| Crystal | Space group | Functional | D_calc [g/cc] | ⟨d_NN⟩ [angstrom] | Lattice parameter a [angstrom] | Co-site bond length averaged over the 8 nearest neighbours [angstrom] |
|---|---|---|---|---|---|---|
| VCo2Pb | Fm-3m | DFT (PBE) | 10.87 | 2.652 | 6.125 | 2.652 |